## FeN3O3Br (P63mc), at 2 GPa
DD-r2SCANH results
calculated smallest direct gap: 3.621 eV

## W2Mo2SSe7 (P3m1, No. 156), (0001)-plane biaxial strain: +1.5%
LDA results
calculated smallest direct gap: 0.586 eV

## MgAg2SiS2TeSe (Cc, No. 9)
WC results
calculated smallest direct gap: 0.649 eV

## SrSiF6 (R-3, No. 148)
r2SCANh results
calculated smallest direct gap: 9.055 eV